First-principles data

Calculations on VSi (Amm2) (-0.5% uniaxial strain along [001]) with DFT-PBEsol yield an atomic volume of 12.8 Å³/atom.

Calculations on Ba2Au3Sb3O8 (R32, #155) (under an applied pressure of 7.5 GPa) with MACE-MPA-0 (machine-learned potential) yield an atomic volume of 15.8 Å³/atom.